Computed values

Task: estimate the r2SCAN meta-GGA result for K_{i} in WN (Pm-3m, cubic).
Answer: Bader charge of K 0.52 e, magnetic moment of K 0 μB, relaxation volume 11.0 Å³ and shortest K-N distance 2.24 Å